First-principles data

Within r2SCAN+rVV10, rhombohedral La₂PTe (R3̄m) is found to have a resistivity times mean free path along worst axis of 35.4 ×10⁻¹⁶ Ω m².
Within DFT-r2SCAN, tetragonal Ti₂MoSn (P4/mmm) is found to have a resistivity times mean free path along worst axis of 20.3 ×10⁻¹⁶ Ω m².
Within DFT-r2SCAN, La2AuAl7 (P-4m2) is found to have a resistivity times mean free path along worst axis of 67.4 ×10⁻¹⁶ Ω m².
rhombohedral ordered ScTe₀.₅Se₀.₅ (R3̄m) was studied in DFT-r2SCAN, where its resistivity times mean free path along worst axis equals 55.3 ×10⁻¹⁶ Ω m².
Within DFT-r2SCAN, orthorhombic BaPtIn₄ (Pmma) is found to have a resistivity times mean free path along worst axis of 31.2 ×10⁻¹⁶ Ω m².
Within DFT-r2SCAN, Zr2TiZn6 (P6/mmm) is found to have a resistivity times mean free path along worst axis of 25.8 ×10⁻¹⁶ Ω m².
Pr3Tl5 (Cmcm) was studied in DFT-r2SCAN, where its resistivity times mean free path along worst axis equals 34.8 ×10⁻¹⁶ Ω m².
rhombohedral Y₈SiSe₄S₃ (R3̄m) was studied in DFT-r2SCAN, where its resistivity times mean free path along worst axis equals 32.0 ×10⁻¹⁶ Ω m².
Within DFT-r2SCAN, orthorhombic ScCoSn₂ (Cmcm) is found to have a resistivity times mean free path along worst axis of 28.7 ×10⁻¹⁶ Ω m² and a spin polarisation of current of 20 %.
Within DFT-r2SCAN, tetragonal TiCo₄Al₅ (P4/mmm) is found to have a resistivity times mean free path along worst axis of 20.2 ×10⁻¹⁶ Ω m².
trigonal Hf₃AlCN (P3̄m1) was studied in DFT-r2SCAN, where its resistivity times mean free path along worst axis equals 52.9 ×10⁻¹⁶ Ω m².
CaZr5N6 (C2/m) was studied in DFT-r2SCAN, where its resistivity times mean free path along worst axis equals 15.7 ×10⁻¹⁶ Ω m².